First-principles data

Crystal  System  Functional  Integrated spin density summed over all C sites [electrons]  Integrated spin density summed over all Cl sites [electrons]  Integrated spin density summed over all N sites [electrons]  Integrated spin density summed over all Si sites [electrons]
4H-silicon carbide  complex formed by C-site Cl and C-site N, 4H polytype, q = -1, S = 1/2, C(h)–C(h) sites, near-C1 symmetry  r2SCAN on HSE06 geometries  0.30  0.02  0.00  0.68